Simulation summary

ordered In0.25Al0.75P0.75Sb0.25 (Pmm2), under biaxial strain of +3% in the (001) plane, other dimensions fixed | DFT-r2SCAN | strain energy: 21.11 meV per atom | average in-plane stress (σxx + σyy)/2 (tensile > 0): 4.448 GPa
YNi2B2C (yttrium nickel borocarbide) (I4/mmm), (100)-plane biaxial strain: -2.4% | CHGNet 0.3.0 (machine-learned potential) | strain energy: 5.878 meV per atom | average in-plane stress (σxx + σyy)/2 (tensile > 0): -3.677 GPa
HgIn2TeSe3 (Cm) | HSE12 | polycrystalline longitudinal elastic wave velocity vl: 3.004 km/s | aggregate shear-wave velocity VS: 1.663 km/s | Debye temperature from elastic constants: 175.4 K
W2TiCr3 (Amm2) | DFT-r2SCAN | density ρ: 11.64 g/cm3 | mean NN distance: 2.563 Å | unit cell dimension a: 4.245 Å | b lattice parameter: 4.243 Å | lattice parameter c: 9.051 Å | average nearest-neighbor distance at the 14-coordinate Ti site: 2.780 Å
ordered Hf0.5Zr0.5S2 (P2/m) | r2SCAN+rVV10 | mean atomic volume: 23 Å3/atom
ordered Ge0.5Si0.5C (R3m) | DFT-HSE06 | computed minimum vertical band gap: 2.951 eV
MgLu2SnO6 (R-3) | DFT-r2SCAN | ε(0): 12
RuAgGaAl (F-43m) | DFT-r2SCAN | E_f: -0.2 eV atom⁻¹